Computed values

Crystal	System	Functional	Remark	Result
a-SnO$_2$	one H2O molecule, min.-energy site, 1 cell, d(center–nearest atom) = 1.99 Å in pristine glass, min. contact d(H···O) = 1.45 Å	r2SCAN on r2SCAN+rVV10 geometries	not checked against measurements; a learned potential made the glass; for the intact gas, which may also react with the glass	solution energy (from the free gas, negative if bound) 0.25 eV
Ge-I	C on a lattice site paired with N on a lattice site (CGe–NGe), at the measured lattice, charge -2, spin 1/2, about C1 symmetry, nucleus: Ge with 4 Ge at 2.46 to 2.52 Å, 5.59 Å from the atom with the most spin	hybrid DFT (HSE06)	probably depends on the cell's size; the isotropic part lacks core polarization	principal ⁷³Ge hyperfine value (smallest in size) -13.3 MHz; principal ⁷³Ge hyperfine value (middle in size) -13.4 MHz; principal ⁷³Ge hyperfine value (largest in size) -18.0 MHz
one Nb atom on a free-standing 1H-MoTe$_2$ sheet with an O impurity on one Te site of the upper surface	relaxed adsorption geometry, approach from above	r2SCAN+rVV10	-	Bader charge of Nb 1.07 e; Hirshfeld moment of Nb 1.70 μB; net spin moment 3 μB; shortest Nb-O distance 2.00 Å; shortest Nb-Mo distance 2.64 Å; shortest Nb-Te distance 2.69 Å
clean CoO(100)	reaction Co* + 2 H(Me2amd)(g) → Co vacancy holding 2 H + Co(Me2amd)2(g) (Me2amd = N,N'-dimethylacetamidinate) at a top Co atom (originally bonded to 5 O), lateral cell area of 1.42 nm²	HSE06-D3(BJ)//r2SCAN+rVV10	r2SCAN+rVV10 missed its lab check on which materials etch; a structure isn't fully relaxed; another spin state is close in energy	overall reaction energy per atom removed 1.24 eV
reactant complex of the gas-phase abstraction Pt(acac)2 + Cl → Pt(CH3C(O)CHC(CH2)O)(acac) + HCl	doublet; acac: acetylacetonate	ωB97X-D3(BJ)	-	entropy at 298 K and 1 bar relative to the separated reactants -118.5 J/(mol K); Pt-Cl distance (additional bond between the two reactants) 2.46 Å; Pt-Cl Mayer bond order (additional bond between the two reactants) 0.72; total Hirshfeld charge on the first reactant's atoms 0.37 e; net spin population on the first reactant's atoms 0.62
a-Ga-Zn-O (cation ratio Ga:Zn = 1:2)	O atom (bonded to 1 Ga and 3 Zn; 3.21 Å from the defect) at an O vacancy (charge 0; the missing O was bonded to 1 Ga and 2 Zn; nearest metals Zn at 1.6 Å, Zn at 1.6 Å, Ga at 1.6 Å, Zn at 3.3 Å and Zn at 3.4 Å)	LAK on r2SCAN geometries	such values missed their lab check; a learned potential made the glass	quadrupole coupling C_Q of ¹⁷O -2.62 MHz
wz-Al$_{0.67}$Sc$_{0.33}$N:Ca,Ti with 8.33% Ca and 8.33% Ti as percentages of all cation sites	zero stress, one Al$_{24}$Sc$_{16}$Ti$_4$Ca$_4$N$_{48}$ special quasirandom structure (SQS)	r2SCAN+rVV10	-	mean Bader charge of Al 2.49 e; mean Bader charge of Sc 1.88 e; mean Bader charge of Ti 2.02 e; mean Bader charge of Ca 1.43 e; mean Bader charge of N -2.16 e
α-cristobalite SiO$_2$(101) with a single-silanol density of 4.9 nm⁻²	reaction B-O-H* + GaMe3 → B-O-GaMe2* + CH4 (next cycle's ligand exchange; following O-H* + BCl3 → O-BCl2* + HCl and then O-BCl2* + H2O → O-BCl(OH)* + HCl and then O-BCl(OH)* + H2O → O-B(OH)2* + HCl; the grafted B is bonded to one O of the surface), periodic cell with a 1.63 nm² cross section	HSE06-D3(BJ)//r2SCAN+rVV10 with a ωB97M-V cluster correction	not checked against measurements	adsorption energy before reaction (negative if bound) -0.86 eV; reaction energy (from the separated reactants to the separated products) -1.21 eV; reaction energy (from the separated reactants to the adsorbed products, before desorption) -1.40 eV; desorption energy of the gaseous product 0.19 eV
rutile GeO2 (P42/mnm) with Hf on 2.08% of the Ge sites (7.5×10²⁰ cm⁻³)	periodic array of neutral dopants, at the undoped r2SCAN lattice, no spin-orbit coupling	TASK on r2SCAN geometries	not checked against measurements	mean energy of the lowest Hf d level in the conduction band (above the valence band edge) 5.73 eV; bottom of the lowest Hf d level in the conduction band (above the valence band edge) 5.65 eV; top of the lowest Hf d level in the conduction band (above the valence band edge) 5.90 eV; filling of the lowest Hf d level in the conduction band 0.0 %; share on Hf of the lowest Hf d level in the conduction band 38 %
a-Ga-Zn-O (cation ratio Ga:Zn = 2:1)	O atom (bonded to 2 Ga and 1 Zn; 3.17 Å from the defect) at an O vacancy (charge +2; the missing O was bonded to 3 Ga; nearest metals Ga at 2.0 Å, Ga at 2.5 Å, Ga at 3.1 Å, Ga at 3.5 Å and Ga at 3.5 Å)	DFT (r2SCAN)	such values missed their lab check; a learned potential made the glass	quadrupole coupling C_Q of ¹⁷O 5.29 MHz; field-gradient asymmetry η 0.25
the aqueous cleavage of the Ti-O bond of TiF3-OSi(OH)3 (a cluster model of a silicate of Ti) by HF2⁻	3 further explicit waters, etchant at 1 mol/L, a path on which the metal first binds the new group	ωB97M-V/SMD//B3LYP-D4	this method missed its lab check; the metal has fewer neighbors than in many solids, so may react far more easily than its film; the metal may hold too few waters; ωB97M-V's barriers on metals are below measured ones; forms with a further bridge, which can be much lower, were left out	Gibbs energy barrier at 25 °C (largest rise from the reactants or any minimum reached first) 36.0 kJ/mol; log10 of the Eyring rate per bond in s⁻¹ (25 °C, 1 mol/L of etchant) 6.5
a-Ga-Zn-O (cation ratio Ga:Zn = 5:1)	Ga atom (bonded to 4 O; 2.90 Å from the defect) at an O vacancy holding one H (charge -1; as H on metal; the missing O was bonded to 2 Ga and 1 Zn; nearest metals Ga at 1.6 Å, Ga at 1.6 Å, Zn at 2.3 Å, Ga at 2.9 Å and Ga at 3.1 Å)	LAK on r2SCAN geometries	such values missed their lab check; a learned potential made the glass; metals trap two of the electrons	quadrupole coupling C_Q of ⁷¹Ga 15.7 MHz
m-ZrO$_2$	N incorporated on the O sublattice (NO), O sublattice position coordinated by 3 Zr atoms, mean separation 2.09 Å, total spin magnetization 1 μB (charge state 0), 0 μB (charge state -1), metastable state of the -1 defect	DFT (r2SCAN)	one charge is never the lowest (negative U); the host also self-traps holes; from an extrapolated curve; such barriers missed their lab check, and real ones can be far lower	classical capture barrier from the configuration-coordinate curves (hole capture at charge -1) 0.03 eV
elementary step BF$_3$* + * → BF$_2$* + F* on Ir(100)	-	harmonic transition-state theory on rev-vdW-DF2	this method missed its lab check on barriers	log10 of the forward rate constant in s⁻¹ (200 °C) 4.7; log10 of the forward rate constant in s⁻¹ (300 °C) 5.8; log10 of the forward rate constant in s⁻¹ (400 °C) 6.6; log10 of the backward rate constant in s⁻¹ (300 °C, per site at unit coverages) 10.6; log10 of the reaction probability per collision from the gas (300 °C) -7.2
gaseous Co(CF3)(CO)3	name: tricarbonyl(trifluoromethyl)cobalt	ωB97M-V//ωB97X-D3(BJ)	a ground state's spin is unsure	ground-state spin multiplicity 1
[Sr(NO$_3$)(OH)(H$_2$O)$_6$] (solvent: water)	distorted dodecahedral, singlet, ligand bound by 1 O; ligand, in any protonation state: nitrate	ωB97M-V/SMD//B3LYP-D4 with no outer waters	-	Wiberg bond order from Sr to the ligand's O 0.07; lowest Wiberg bond order from Sr to water 0.05; highest Wiberg bond order from Sr to water 0.06